{"compound": "Cu self-diffusion along the Σ27 (115)[1-10] symmetric tilt grain boundary in fcc Cu", "method": "RPBE", "remark": "the same calculation in r2SCAN missed its lab check", "Evf of Cu [eV]": 0.75, "self-interstitial formation energy in Cu [eV]": 1.27}
{"compound": "Cu self-diffusion along the coincidence interface of Cu(111) with Si-terminated 3C-SiC(111)", "system": "matched at 13:9 surface cells, rotated by 13.9°, SiC strained by -1.4% and -1.4%", "method": "RPBE", "remark": "the same calculation in r2SCAN missed its lab check; an idealized interface", "Evf of Cu [eV]": 0.87, "self-interstitial formation energy in Cu [eV]": 1.83}
{"compound": "Cu self-diffusion along the coherent interface of Cu(111) with two sheets of h-BN", "system": "matched at 1:1 surface cells, rotated by 0°, BN strained by 0.7% and 0.7%", "method": "RPBE+D4", "remark": "the same calculation in r2SCAN missed its lab check; an idealized interface", "Evf of Cu [eV]": 1.18, "self-interstitial formation energy in Cu [eV]": 1.49}